Computed values

| Compound | Symmetry | System | Method | Remark | Highest Γ-point phonon frequency [1/cm] |
|---|---|---|---|---|---|
| Cd4HgZnTe6 | P3m1, trigonal | - | HSE06 | without LO-TO splitting | 180 |
| LiSi2P3 | Imm2, orthorhombic | +1.5% shear strain between [001] and [100] | r2SCAN | without LO-TO splitting | 526 |
| Al5As4Sb | Imm2, orthorhombic | - | PBEsol | without LO-TO splitting | 360 |
| Lu2ScBiO6 | R3, rhombohedral | - | PBEsol | without LO-TO splitting | 599 |